Formula & System & Theory & Remark & Log10 of the reverse rate constant in s⁻¹ (250 °C) & Log10 of the reaction probability per collision (250 °C) \\
\hline
pristine TiN(100) & reaction [CHO2]* + Mo(CO)6 → [CHO2]Mo(CO)5* + CO at a full inhibitor layer of HCOOH (bound by HCOOH → CHO2* + ½ H2; 5.6 per nm²), less one molecule per cell,, in-plane cell area 1.78 nm², pressure of the gas 10 Pa & transition-state theory on rev-vdW-DF2//r2SCAN+rVV10 & not checked against measurements; from a constrained structure, not a true saddle; with estimated vibrations & 8.4 & -15.2 \\